compound & space group & system & functional & remark & result & measured \\
\hline
SnGeSb$_2$TeSe$_4$ & Cm, No. 8 & - & HSE06 & - & calculated E$_g$ 0.2 eV & - \\
NbTi$_3$Si$_2$Ge$_2$ & Pmmm, No. 47 & - & PBEsol & - & E$_{form}$ -0.5 eV per atom & - \\
tetragonal silicon disulfide & - & - & HSEsol & - & calculated lowest direct band-gap energy E$_{dir}$ 4.030 eV & - \\
hafnium titanium niobium nitride HfTiNbN$_3$ & C2, No. 5 & - & PBEsol & - & DOS near E$_F$ (about ±0.4 eV) 0.373 states/eV per atom & - \\
ordered Si$_{0.5}$Ge$_{2.5}$N$_4$ & R$\bar{3}$m, No. 166 & - & LDA & doubtful: it includes the strain energy of another functional's geometry & mixing enthalpy with respect to Fd$\bar{3}$m Si$_3$N$_4$ and Fd$\bar{3}$m Ge$_3$N$_4$ 0.568 meV/atom & - \\
ordered Ta$_{0.25}$Nb$_{0.75}$ & Fm$\bar{3}$m, No. 225 & Zr$_{\mathrm{Ta}}$ defect, on 1 of 8 sublattice sites & PBE & - & substitution energy E$_{sub}$ 0.3 eV & - \\
Ge$_5$SiP$_6$ & Cm, No. 8 & sheet, 1L nanosheet & LDA & doubtful: it includes the strain energy of another functional's geometry & E$_{form}$ 0.1 eV per atom & - \\
HfSnSiGeO$_8$ & I$\bar{4}$m2, No. 119 & - & MS2 & doubtful: it includes the strain energy of another functional's geometry & E$_{form}$ -2.4 eV per atom & - \\
(100) löllingite-type ruthenium diarsenide surface & - & 8.2 Å thick film & PBE & - & vacuum work function 4.8 eV & - \\
gamma-copper(I) chloride & - & - & HSE06 & - & calculated E$_g$ 2.4 eV & band gap 3.5 eV (direct) \\
AlBP2 & C2/m & S substituting for P (next to 1 Al, 2 B and 1 P), 1 in 24 & rVV10 & - & substitution energy E$_{sub}$ 0.7 eV & - \\
W-Au compound W$_3$Au$_5$ & Im$\bar{3}$m, No. 229 & - & optB88-vdW & - & volume 17 Å³ per atom & - \\
TiBr$_4$ (titanium tetrabromide) & C2/c, No. 15 & S$_{\mathrm{Br}}$ defect (1-fold site), 12.5% S doping & LDA & - & net spin magnetic moment per cell 0.923 Bohr magnetons; max. atomic spin moment m$_s$ 0.213 Bohr magnetons & - \\
In$_2$Al$_2$S$_3$Se & Pm, No. 6 & - & PBEsol & - & mean high-frequency relative permittivity 9.490; n$_{avg}$ (long-wavelength limit, mean over directions) 3.081 & - \\
(11$\bar{2}$0) 1H-CaAlSi surface & - & 8.4 Å thick film & PBE+D3 & - & vacuum work function 4.3 eV & - \\
ordered Sc$_{0.5}$Al$_{0.5}$N & R$\bar{3}$m, No. 166 & - & PBE0 & - & calculated E$_g$ 2.7 eV & - \\